Calculated properties

Within DFT (PBEsol), Cu2Mg2Ba (I4/mmm, no. 139) (+1.5% uniaxial strain along [001]) (remark: without LO-TO splitting) is found to have a maximum zone-center phonon frequency (no LO-TO splitting) of 252 cm^-1.

Mg2Sc2MoWO8 (C2/m) was studied in DFT (r2SCAN) (remark: not the ground state; without LO-TO splitting), where its maximum zone-center phonon frequency (no LO-TO splitting) equals 656 cm^-1.